Crystal; System; Theory; Remark; Thermochemical threshold energy at 0 K [eV]
the gas-phase dissociative ionization e⁻ + AlCl2(dmae) → AlCl(dmae) + Cl⁺ + 2 e⁻; dmae: 2-dimethylaminoethoxo; CCSD(T)//ωB97X-D3(BJ); not checked against measurements; 18.31
gas-phase dissociative ionization e⁻ + ZrF4(NCMe) → ZrF4⁺ + MeCN + 2 e⁻; NCMe: acetonitrile; CCSD(T)//ωB97X-D3(BJ); not checked against measurements; 14.90
gas-phase ion-pair formation e⁻ + TiH(iPr)3 → TiH(iPr)2⁺ + iPr⁻ + e⁻; -; PBE0-D3(BJ)//ωB97X-D3(BJ); not checked against measurements; 8.19
gas-phase dissociative ionization e⁻ + Se(NEt2)(OH) → Se(NEt2)⁺ + OH + 2 e⁻; -; CCSD(T)//ωB97X-D3(BJ); not checked against measurements; 10.00